DFT results

## In vacancy near the interface of Al2O3 on cation-terminated In0.5Ga0.5As(001), 3.3 Å into the In0.5Ga0.5As from interface 2, the lower cation-terminated (001) face of In0.5Ga0.5As against Al2O3, at a site bonded to 4 As
HSE results
remark: one site in one model; one charge is only metastable; the defect moves or rebonds away from this site; this method missed its lab check; includes rebonding
vertical level above valence band of In0.5Ga0.5As (charge +2 to +1): 0.06 eV
relaxation energy after the vertical transition (charge +2 to +1): 0.47 eV
mass-weighted displacement ΔQ between the charge states (+2/+1): 35.5 amu^½ Å